Compound, Symmetry, Case, Theory, Remark, Result, expt.
RhCo intermetallic, R-3m, under 1.5 GPa, DFT (LDA), -, average DOS within approximately ±0.2 eV of the Fermi level 1.563 states/eV per atom; mean Fermi speed 3.821 10⁵ m/s; near-E_F spin polarization -0.22 %; largest local spin magnetic moment μ_spin 1.166 μB, -
Co2Ag2Al3 intermetallic, Cm, -, BLYP, -, average DOS within approximately ±0.2 eV of the Fermi level 0.482 states/eV per atom, -
Ru2Ir intermetallic, Immm, -, SCAN, -, average DOS within approximately ±0.2 eV of the Fermi level 0.933 states/eV per atom; mean Fermi speed 5.968 10⁵ m/s, -
AgCuSnBi intermetallic, P3m1, -, LAK, -, average DOS within approximately ±0.2 eV of the Fermi level 0.342 states/eV per atom; mean Fermi speed 9.141 10⁵ m/s, -
Fe2Ni2O, Cmmm, +0.75% uniaxial strain along [001], DFT (PBEsol), -, "average DOS within approximately ±0.2 eV of the Fermi level 0.713 states/eV per atom; near-E_F spin polarization -54.85 %; largest local spin magnetic moment μ_spin 2.906 μB; strain energy per atom 0.323 meV atom⁻¹; σ (uniaxial, tension positive) 1.402 GPa", -
Sr2RuNbO6, P4/mmm, +2% uniaxial strain along [110], DFT (PBE), -, "average DOS within approximately ±0.2 eV of the Fermi level 0.249 states/eV per atom; near-E_F spin polarization -46.49 %; largest local spin magnetic moment μ_spin 0.891 μB; strain energy per atom 3.001 meV atom⁻¹; σ (uniaxial, tension positive) 3.920 GPa", -
FeRhNiAl intermetallic, Pmmm, constrained to the FeRhPtAl lattice, DFT (PBE), -, average DOS within approximately ±0.2 eV of the Fermi level 0.925 states/eV per atom; mean Fermi speed 2.421 10⁵ m/s; near-E_F spin polarization -69.45 %; largest local spin magnetic moment μ_spin 2.989 μB, -
HfTaSi2, Pmmm, -, DFT (PBE), -, average DOS within approximately ±0.2 eV of the Fermi level 0.508 states/eV per atom, -
HfNb3Si3Ge, Pm, "uniaxial ε_[010] = +1%, ε_⊥ = 0", DFT (PBE), -, "average DOS within approximately ±0.2 eV of the Fermi level 0.580 states/eV per atom; strain energy per atom 1.194 meV atom⁻¹; σ (uniaxial, tension positive) 2.392 GPa", -
CuCoNi2Al4 intermetallic, Pmmm, -, DFT (PBEsol), -, average DOS within approximately ±0.2 eV of the Fermi level 0.459 states/eV per atom, -
Ni2Cu3 intermetallic, C2/m, "(001) biaxial strain, ε = -1.5%", DFT (r2SCAN), "doubtful: the average over energy may be far from the value at the Fermi level itself, and can even change the other way", average DOS within approximately ±0.2 eV of the Fermi level 0.722 states/eV per atom, -
Hf2ZrN2 (hafnium zirconium nitride), R3m, -, RPBE, "doubtful: the average over energy may be far from the value at the Fermi level itself, and can even change the other way", average DOS within approximately ±0.2 eV of the Fermi level 0.378 states/eV per atom, -
AgIn intermetallic, C2/m, "(001) biaxial strain, ε = -3.6%", DFT (PBEsol), -, average DOS within approximately ±0.2 eV of the Fermi level 0.289 states/eV per atom; mean Fermi speed 12.43 10⁵ m/s; strain energy per atom 22.14 meV atom⁻¹; average of the two in-plane principal stresses (tension taken as positive) -5.017 GPa, -
PtAg, P63/mmc, -, TPSS, -, average DOS within approximately ±0.2 eV of the Fermi level 0.399 states/eV per atom; mean Fermi speed 8.508 10⁵ m/s, -
rock-salt NbN, -, constrained to the HfN lattice, DFT (PBEsol), -, average DOS within approximately ±0.2 eV of the Fermi level 0.547 states/eV per atom, -
NbMo5, Cmmm, +1% biaxial strain in the (001) plane, DFT (PBEsol), -, average DOS within approximately ±0.2 eV of the Fermi level 0.542 states/eV per atom; strain energy per atom 3.799 meV atom⁻¹; average of the two in-plane principal stresses (tension taken as positive) 4.035 GPa, -
NbMoS3Se, P3m1, -, DFT (LDA), -, average DOS within approximately ±0.2 eV of the Fermi level 0.457 states/eV per atom, -
SbTe4, P4/mcc, "(001) biaxial strain, ε = -2.25%", revPBE, doubtful, average DOS within approximately ±0.2 eV of the Fermi level 0.292 states/eV per atom, -
CoPtCuNi, P4mm, -, SCAN, -, average DOS within approximately ±0.2 eV of the Fermi level 0.880 states/eV per atom; mean Fermi speed 3.408 10⁵ m/s; near-E_F spin polarization -58.36 %; largest local spin magnetic moment μ_spin 2.047 μB, -
AlB3N3P, P3m1, -, DFT (LDA), -, average DOS within approximately ±0.2 eV of the Fermi level 0.092 states/eV per atom, -
B2NP, P-3m1, -, LDA (VWN), -, average DOS within approximately ±0.2 eV of the Fermi level 0.289 states/eV per atom; mean Fermi speed 9.713 10⁵ m/s, -
AlCu intermetallic, P4/nmm, constrained to the NiCu lattice, optB88-vdW, -, average DOS within approximately ±0.2 eV of the Fermi level 0.328 states/eV per atom; mean Fermi speed 8.772 10⁵ m/s, -
TiCo2Al, P4/mmm, -2.4% uniaxial strain along [001], SCAN, -, average DOS within approximately ±0.2 eV of the Fermi level 0.643 states/eV per atom; mean Fermi speed 3.177 10⁵ m/s, -
PbSnSe3 (lead tin selenide), -, "isolated sheet, uniaxial strain ε_yy = +1.2%, y in-plane and ⊥ shortest lattice vector", r2SCAN+rVV10, -, average DOS within approximately ±0.2 eV of the Fermi level 0.342 states/eV per atom, -
NiAl2 intermetallic, C2/m, -, DFT (PBEsol), -, average DOS within approximately ±0.2 eV of the Fermi level 0.339 states/eV per atom, -
TiNiGePb, Pmn21, -, MS2, -, average DOS within approximately ±0.2 eV of the Fermi level 0.389 states/eV per atom, -
NiFe intermetallic, R-3m, -, DFT (r2SCAN), -, average DOS within approximately ±0.2 eV of the Fermi level 0.845 states/eV per atom; mean Fermi speed 3.798 10⁵ m/s; near-E_F spin polarization -68.74 %; largest local spin magnetic moment μ_spin 2.808 μB, "Fe0.5Ni0.5 (alloy, Fm-3m): ordered moment = 2.6 μB (for Fe, neutron diffraction and magnetometry)"
PdAuSn8 intermetallic, C222, "(001) biaxial strain, ε = +1.5%", LDA (VWN), doubtful, average DOS within approximately ±0.2 eV of the Fermi level 0.444 states/eV per atom, -
SnSiGe2, P3m1, -, PW91+SOC, -, average DOS within approximately ±0.2 eV of the Fermi level 0.084 states/eV per atom, -
VTiCN, R3m, "+2.4% uniaxial strain along [0001], other dimensions held", DFT (r2SCAN), -, "average DOS within approximately ±0.2 eV of the Fermi level 0.422 states/eV per atom; mean Fermi speed 4.175 10⁵ m/s; strain energy per atom 8.941 meV atom⁻¹; σ (uniaxial, tension positive) 13.21 GPa", -
LaAuSn intermetallic, P63mc, -, DFT (PBE), doubtful, average DOS within approximately ±0.2 eV of the Fermi level 0.139 states/eV per atom, -
AuIn4 intermetallic, I4/mmm, -, DFT (PBEsol), -, average DOS within approximately ±0.2 eV of the Fermi level 0.411 states/eV per atom, -